Computed values

r2SCAN+rVV10 with HSE06 band edges gives Nd(Sr) in S5SeSr6 (#12) (4i site at (0.25, 0, 0.75)) (remark: further charges may be stable) a N_unpaired (excluding 4f, q = +1) of 0.00 and a N_unpaired (excluding 4f, q = 0) of 1.
DFT (r2SCAN) predicts that AlN3Ti4 MAX phase has a ΔHf of -1.64 eV per atom.
DFT (r2SCAN) gives the (111) surface of A15 Nb3Al (Pm-3n) (ending in 3 Nb over Al) a work function of 3.67 eV.
r2SCAN with HSE06 band edges gives S(O) in scheelite-type CaO4Se a (+/0) level relative to the valence band maximum of 2.13 eV and a (+/0) level's depth below the conduction band minimum of 3.65 eV.
r2SCAN+rVV10 with HSE06 band edges gives O(P) in AgIn3P2Te2 (#115) (defect formation energy minimized over growth conditions) (remark: further charges may be stable) an E_f(q = 0, EF = E_VBM) of 2.56 eV and an E_f(q = -1, EF = E_VBM) of 2.90 eV.
r2SCAN+rVV10 predicts that a random alloy of CuGaTe1.5S0.5 (I-42d) has a volume per atom of 24.6 Å3/atom.
r2SCAN with HSE06 band edges predicts that O(i) in kyanite (Al2O5Si) has a ZPL position for electron capture by a center of charge -1 of 3.99 eV and a relaxation energy for electron capture in charge state -1 of 3.24 eV.
DFT (r2SCAN) gives a (110)-oriented olivine-type Ca2GeO4 surface (GeO-terminated, with 2 O and O beneath) a Δz of surface O (positive away from the slab center) of 0.01 Å and a Δz of surface Ge (positive away from the slab center) of -0.47 Å.
r2SCAN with HSE06 band edges predicts that Sb on Sn's site in Cu2ZnSnS4 (I-4) has a (+/0) level relative to the valence band maximum of 0.67 eV, a (+/0) level's depth below the conduction band minimum of 0.64 eV, a (0/-) level relative to the valence band maximum of 1.16 eV and a (0/-) level's depth below the conduction band minimum of 0.15 eV.
DFT (r2SCAN) gives a neutral O vacancy in Ga3AlO6 (P-1) (site 2i at 0.13 0.99 0.25, O-rich) a formation enthalpy of 4.30 eV.
DFT (r2SCAN) gives a (100)-oriented AlGe3Y2 surface (#62) (terminated by half a layer of Y, with half a layer of Ge, half a layer of Y and Ge beneath) a Δz of surface Y (positive away from the slab center) of -0.44 Å.
DFT (r2SCAN) gives a (10-11)-oriented BaPb3-type Al3Y surface (YAl-terminated, with Y beneath) a work function of 3.24 eV.
r2SCAN with HSE06 band edges predicts that V(S) in SSc2Se2 (#12) (defect formation energy minimized over growth conditions) (remark: further charges may be stable) has a defect formation energy with EF halfway between the VBM and CBM of 1.11 eV.
RPA+ on HSE06's orbitals predicts that Ti migration by the interstitial mechanism in GaN (wurtzite, charge +3, unpaired electrons: 1) (remark: this method missed its lab check) has a migration barrier in the (0 0 1) plane of 2.08 eV.
DFT (r2SCAN) predicts that V(O) (q = 0) in Ba2Nb15O32 (#148) (6c site (0, 0, 0.24), under O-rich conditions) has a formation energy without structural relaxation of 5.63 eV and a net moment change of 1.2 μB.
DFT (r2SCAN) gives BaMn3O6 (#12) a volume per atom of 11.5 Å3/atom.